Simulation summary

crystal; symmetry; method; result; lab value
BiSI (bismuth sulfide iodide); P3m1, No. 156; r2SCAN+D4; "holes' least distance to the next band, among the states near their edge 0.34 eV; hole mass in the lightest direction 0.89 mₑ; hole mass in the heaviest direction 1.86 mₑ; holes' distance to the next band at their edge 0.50 eV; mean electron mass within the layers 1.28 mₑ"; -
MoTeSe; P-3m1; r2SCAN+D4; "holes' least distance to the next band, among the states near their edge 0.68 eV; hole mass in the lightest direction 0.84 mₑ; holes' distance to the next band at their edge 1.08 eV; mean hole mass within the layers 0.84 mₑ"; -
Bi4HgS2I2; C2/m, No. 12; r2SCAN+D4; "holes' least distance to the next band, among the states near their edge 0.00 eV; hole mass in the lightest direction 0.26 mₑ; hole mass in the heaviest direction 11.85 mₑ; holes' distance to the next band at their edge 0.01 eV; greatest mass of either carrier in any direction 11.85 mₑ"; -
GaTeI; Pnnm, No. 58; r2SCAN+D4; "holes' least distance to the next band, among the states near their edge 0.00 eV; hole mass in the lightest direction 0.36 mₑ; holes' distance to the next band at their edge 0.00 eV; mean hole mass within the layers 0.58 mₑ; distance from the electrons' edge to the other spin's 0.00 eV; distance from the holes' edge to the other spin's 0.00 eV"; -
β-cuprous iodide; P-3m1, No. 164; r2SCAN+D4; "holes' least distance to the next band, among the states near their edge 0.00 eV; hole mass in the lightest direction 2.00 mₑ; hole mass in the heaviest direction 3.34 mₑ; holes' distance to the next band at their edge 0.00 eV; mean hole mass within the layers 2.00 mₑ"; CuI (F-43m): hole mass 1.4 m_e (from emission band temperature shift, exciton-electron collision emission)
GeTe (germanium monotelluride); Pnma, No. 62; r2SCAN+D4; "holes' least distance to the next band, among the states near their edge 0.21 eV; hole mass in the lightest direction 0.19 mₑ; hole mass in the heaviest direction 1.16 mₑ; holes' distance to the next band at their edge 0.39 eV; mean electron mass within the layers 1.53 mₑ"; GeTe (R3m): hole mass 0.3 m_e (2e+20 carriers per cm³, density-of-states)
InCrO3; R3c, No. 161; r2SCAN+U; "holes' least distance to the next band, among the states near their edge 0.00 eV; hole mass in the lightest direction 2.25 mₑ; hole mass in the heaviest direction 4.49 mₑ; holes' distance to the next band at their edge 0.15 eV"; -
Cs2HgMnCl6; Fm-3m, No. 225; r2SCAN+U+rVV10; "holes' least distance to the next band, among the states near their edge 0.64 eV; hole mass in the lightest direction 0.59 mₑ; hole mass in the heaviest direction 0.59 mₑ; holes' distance to the next band at their edge 0.76 eV"; -